IrMg3Pt2Y3 (P31m, trigonal), neutral N(i), 27 atoms per supercell by HSE06 => DOS within ~0.4 eV of E_F 0.460 states/eV per atom
CaCoGe2Pd (I-4m2, tetragonal) by r2SCAN => DOS within ~0.4 eV of E_F 0.494 states/eV per atom, spin polarization near E_F -3.52 %, largest single-site spin moment (m_max) 1.302 μ_B